compound; symmetry; case; functional; remark; result
amorphous In-Ga-Zn oxide (In:Ga:Zn = 2:1:1); -; "O atom (neighbours In at 2.07 Å (which has 5 O), In at 2.23 Å (6 O), In at 2.27 Å (6 O), In at 2.39 Å (5 O); 2.26 Å from the defect) at an O vacancy (charge +2; the missing O was bonded to 3 In and 1 Ga; nearest metals In at 2.2 Å, In at 2.3 Å, Ga at 2.4 Å, In at 2.5 Å and In at 3.3 Å)"; r²SCAN ΔSCF; "not checked against measurements; a learned potential made the glass; without the cell's charged background, about 0.2 eV higher per unit of positive charge"; O 1s BE shift vs. mean O BE of the defect-free film 0.14 eV
monoclinic HfO2(010) sandwiched between Pt(111) electrodes; -; "O atom (bonded to 1 Si at 1.75 Å and 3 Hf at 2.17 to 2.35 Å; bonded to the added Si; 4.1 Å into the monoclinic HfO2(010) from the electrode's outer plane) at Si on Hf's site (3.2 Å into the monoclinic HfO2(010) from the electrode's outer plane) in a stack"; LAK ΔSCF on r²SCAN geometries; "atoms' shifts narrowly missed their lab check; one small model of the interface; atoms move off their sites; the shift's zero is unsure by a few tenths of an eV"; O 1s core-level binding-energy shift ΔEB from the mean peak position 3 to 5.5 Å from the metal in monoclinic HfO2(010) with the defect absent 1.17 eV
HfO2 on InP(001) with In termination; -; "O atom (bonded to 1 H at 0.97 Å, 2 In at 2.30 to 2.32 Å and 1 Hf at 2.50 Å; bonded to the added H; 0.3 Å into the amorphous HfO2 from the interface) at interstitial H (charge +1; at the interface) in a stack"; r²SCAN ΔSCF on HSE06 geometries; "atoms' shifts narrowly missed their lab check; one small model of the interface"; ΔEB(O 1s) referenced to the average line position inside the a-HfO2 layer without the defect 1.66 eV
hydroxylated monoclinic HfO2(-111) surface (2.3 terminal OH/nm², 2.3 bridging OH/nm²); -; "O atom (in C4FeO4; bonded to C; one of 2 alike) of the adsorbed product of the step Fe(CO)5 → Fe(CO)4* + CO, surface coverage 0.76 nm⁻²"; HSE06 ΔSCF on r²SCAN+rVV10 geometries; "not checked against measurements; the product may have lower forms; less sure, as electrons probably drifted into a level that the hole pulls down"; core-level O 1s binding-energy shift relative to O bonded to C in gaseous Fe(CO)5, a mean over 5 such atoms -1.27 eV
amorphous In-Ga mixed oxide with a molar In-to-Ga ratio of 2:1; -; "O atom (of a hydroxyl; neighbours In at 2.13 Å (which has 6 O), In at 2.29 Å (6 O), In at 2.31 Å (5 O); H at 0.989 Å; 0.99 Å from the defect) at interstitial H (charge +1; as a hydroxyl; nearest metals In at 2.3 Å, In at 2.6 Å, In at 2.7 Å, In at 2.7 Å and Ga at 3.0 Å)"; LAK ΔSCF on r²SCAN geometries; "a learned potential made the glass; without the cell's charged background, about 0.2 eV higher per unit of positive charge"; O 1s BE shift vs. mean O BE of the defect-free film 1.27 eV
bare GaN(10-10); -; "O atom (in C5HF6O2; bonded to C, and to Ga of the surface; O-C 1.32 Å, O-surface Ga 1.87 Å) of reacted hexafluoroacetylacetone (enol) (split into C5HF6O2 (on Ga and N) and H (on N)), coverage 1.01 per nm²"; r²SCAN ΔSCF on r²SCAN+rVV10 geometries; "not checked against measurements; other products may be lower"; "core-level O 1s binding-energy shift relative to O bonded to C in gaseous Hhfac -2.16 eV; initial-state part of the O 1s shift (relative to O bonded to C in gaseous Hhfac) -0.82 eV; O 1s final-state (relaxation) shift relative to O bonded to C in gas-phase hfacH -1.34 eV"
SiO2 film on the Si(111) substrate; -; "O atom (bonded to 2 Si at 1.62 to 1.64 Å with an angle of 153°; 1.9 Å from the defect's centre; 1.0 Å into the amorphous SiO2 from the interface) at a Si vacancy (charge -1; spin moment 1 μB; 0.9 Å into the Si from the interface) in a stack"; PBEsol ΔSCF on HSE06 geometries; "atoms' shifts narrowly missed their lab check; one small model of the interface; the mean of any spin-split line; the carrier is trapped on other atoms nearby"; ΔEB(O 1s) relative to the same atom in the defect-free system -0.20 eV
amorphous HfO2 on amorphous Al2O3; -; "O atom (bonded to 3 Hf at 2.05 to 2.14 Å; 5.1 Å from the defect's centre; 5.8 Å into the amorphous HfO2 from the other interface) at an O vacancy (charge 0; 5.1 Å into the amorphous HfO2 from the interface) in a stack"; PBEsol ΔSCF on HSE06 geometries; "atoms' shifts narrowly missed their lab check; one small model of the interface"; "ΔEB(O 1s) referenced to the average line position inside the a-HfO2 layer without the defect -0.38 eV; initial-state term of the O 1s XPS chemical shift, measured from the mean peak position within the amorphous HfO2 layer of the model without the defect -0.36 eV; ΔBE(O 1s), final-state component, w.r.t. avg. BE inside defect-free a-HfO2 -0.02 eV"
non-crystalline In–Ga–Zn oxide with [In]:[Ga]:[Zn] = 3:2:1; -; "O atom (of a hydroxyl; neighbours Zn at 2.01 Å (which has 5 O), Zn at 2.09 Å (6 O), Zn at 2.40 Å (6 O); H at 0.965 Å; 0.97 Å from the defect) at interstitial H (charge -1; as a hydroxyl; nearest metals Zn at 2.4 Å, Zn at 2.6 Å, Ga at 2.7 Å, In at 2.7 Å and In at 3.0 Å)"; LAK ΔSCF on r²SCAN geometries; "a learned potential made the glass; metals trap two of the electrons, and in HSE06 such forms are almost never as stable as charge +1; includes a lasting rearrangement of the glass; without the cell's charged background, about 0.2 eV higher per unit of positive charge"; O 1s BE shift vs. mean O BE of the defect-free film 0.74 eV
alpha-Al2O3; R-3c; interstitial Ag, charge +1, atom: O with 4 Al at 1.89 to 2.12 Å and 1 Ag at 2.18 Å, 2.2 Å from the defect; HSE06 ΔSCF on r²SCAN geometries; "such values missed their lab check; metastable, as the same atoms form a lower defect"; ΔBE(O 1s) vs. defect-free bulk 0.17 eV
monoclinic ZrO2; P21/c; Al on Zr's site next to Sr on Zr's site, charge -3, atom: O with 1 Al at 1.81 Å, 1 Zr at 2.02 Å and 1 Sr at 2.39 Å, 1.8 Å from the defect; r²SCAN ΔSCF; such values missed their lab check; "O 1s XPS chemical shift vs. the equivalent site in the defect-free crystal -1.26 eV; O 1s core-level binding energy shift relative to the average over O sites in the perfect crystal -1.48 eV; initial-state contribution to the O 1s core-level shift relative to the same site in the perfect crystal -1.51 eV; screening contribution to the O 1s binding-energy shift with respect to the corresponding site in the pristine crystal 0.25 eV"
amorphous In-Zn mixed oxide with a molar In-to-Zn ratio of 2:1; -; "O atom (neighbours Zn at 1.91 Å (which has 5 O), Zn at 1.96 Å (4 O), In at 2.12 Å (5 O); 2.52 Å from the defect) at interstitial H (charge -1; as H on metal; nearest metals Zn at 1.8 Å, In at 1.9 Å, Zn at 2.3 Å, Zn at 2.9 Å and In at 3.5 Å)"; r²SCAN ΔSCF; "not checked against measurements; a learned potential made the glass; usually not the lowest form at this charge; without the cell's charged background, about 0.2 eV higher per unit of positive charge"; O 1s BE shift vs. mean O BE of the defect-free film -0.43 eV
Al2O3 on In3GaZn2O8 (both amorphous); -; "O atom (bonded to 1 H at 0.99 Å, 1 Al at 1.75 Å and 1 In at 2.17 Å; bonded to the added H; 0.7 Å into the amorphous In3GaZn2O8 from the interface) at an O vacancy with added H (charge +3; 1.2 Å into the amorphous In3GaZn2O8 from the interface) in a stack"; PBEsol ΔSCF on HSE06 geometries; "atoms' shifts narrowly missed their lab check; one small model of the interface; includes a wider rearrangement of the stack; atoms move off their sites; the passivant doesn't stay bonded at the defect"; "ΔEB(O 1s) referenced to the average line position inside the a-In3GaZn2O8 layer without the defect 3.13 eV; initial-state term of the O 1s XPS chemical shift, measured from the mean peak position within the amorphous In3GaZn2O8 layer of the model without the defect 1.83 eV; ΔBE(O 1s), final-state component, w.r.t. avg. BE inside defect-free a-In3GaZn2O8 1.30 eV"
ZrHfO4; No. 7; pair made of lanthanum on the hafnium site and fluorine on the oxygen site, polar orthorhombic phase, Hf and Zr in alternate (001) planes, charge 0, on the O site with 2 Hf at 2.04 to 2.13 Å and 1 Zr at 2.17 Å, atom: O with 1 Zr at 2.03 Å, 1 Hf at 2.06 Å and 1 La at 2.21 Å, 2.2 Å from the defect; HSE06 ΔSCF on r²SCAN geometries; such values missed their lab check; "O 1s XPS chemical shift vs. the equivalent site in the defect-free crystal -0.25 eV; O 1s core-level binding energy shift relative to the average over O sites in the perfect crystal -0.49 eV"
amorphous Ga-Zn mixed oxide with a molar Ga-to-Zn ratio of 1:5; -; "O atom (neighbours Ga at 1.89 Å (which has 4 O), Zn at 1.97 Å (3 O), Zn at 2.06 Å (4 O), Zn at 2.28 Å (5 O); 2.22 Å from the defect) at an O vacancy (charge +2; the missing O was bonded to 4 Zn; nearest metals Zn at 2.1 Å, Zn at 2.4 Å, Zn at 2.6 Å, Zn at 3.0 Å and Ga at 3.2 Å)"; HSE06 ΔSCF on r²SCAN geometries; "not checked against measurements; a learned potential made the glass; includes a lasting rearrangement of the glass; without the cell's charged background, about 0.2 eV higher per unit of positive charge"; O 1s BE shift vs. mean O BE of the defect-free film 0.83 eV
SiO2/4H-SiC(1-100) interface; -; "O atom (bonded to 1 C at 1.13 Å; bonded to the added C; 2.2 Å into the amorphous SiO2 from the interface) at interstitial C (charge +1; spin moment 1 μB; 1.1 Å into the amorphous SiO2 from the interface) in a stack"; HSE06 ΔSCF; "atoms' shifts narrowly missed their lab check; one small model of the interface; the mean of any spin-split line; includes a wider rearrangement of the stack; atoms move off their sites"; ΔEB(O 1s) relative to the same atom in the defect-free system 3.20 eV